First-principles data

We ran GGA-PBE on β-tungsten silicide (remark: doubtful: it includes the strain energy of another functional's geometry) and found that its energy relative to the MoSi2 type structure is 69.71 meV/atom.